Calculated properties

## trigonal Al3PSb2 [P3m1], P = 3 GPa
r2SCAN results
atomic volume: 25.2 Å³ per atom

## tetragonal VAg [P4/nmm], cell parameters taken from TiAg
vdW-DF results
remark: doubtful
mean carrier speed at the Fermi energy: 2.874 10⁵ m/s

## trigonal LaYZn2In2 [P-3m1]
PBEsol results
atomic volume: 23.4 Å³ per atom

## Pd3Se2 [R32]
PET-OMat-S (machine-learned potential) results
atomic volume: 19.4 Å³ per atom

## monoclinic ordered SnSe0.25S0.75 [Cm]
LAK results
remark: doubtful: it includes the strain energy of another functional's geometry
alloy formation enthalpy from the P21/m parent compounds SnS and SnSe: 0.917 meV per atom

## Ba2SrMn2O8 [R-3m], -1.5% biaxial strain in the (0001) plane
HSE06 results
atomic volume: 14.8 Å³ per atom

## monoclinic Y6AsPS4 [C2/m]
r2SCAN results
atomic volume: 22.0 Å³ per atom

## tetragonal AuCu2In [P4/mmm]
LDA results
formation energy from the elements: -0.07 eV per atom

## monoclinic digallium pentatelluride [C2/m]
HSE06+D3(BJ) results
harmonic mean of the directional hole effective masses: 0.228 mₑ
G_Hill: 20.06 GPa
E_VRH: 48.80 GPa
ν (Hill average): 0.216

## trigonal V3PtS3Se5 [P3m1], cell parameters taken from Sn3PtS3Se5
r²SCAN+rVV10 results
density of states within about 0.4 eV of the Fermi energy: 0.655 states/eV per atom
spin polarisation near the Fermi level: 76.88 %
maximum atom-resolved spin moment: 1.603 μ_B

## hexagonal vanadium(II) selenide [P6_3/mmc], -2% axial strain in the [0001] direction
WC results
remark: not the ground state
net magnetic moment μ: 1.26 μB per atom

## tetragonal MgZnGeSe4 [I-4]
WC results
CBM effective mass: 0.14 mₑ